Calculated properties

| formula | space group | system | functional | cell volume per atom [Å3/atom] |
|---|---|---|---|---|
| CoNiC₂ | Pm | - | r2SCAN | 7.9 |
| Ti₂NbMoSe₈ | Cm | - | rVV10 | 22.5 |
| Ta₈Nb₂Pd | C2/m | -1.6% axial strain in the [010] direction | SevenNet-0 (machine-learned potential) | 18.0 |
| In₇NP₆ | I-4m2 | - | GFN1-xTB (tight binding) | 25.2 |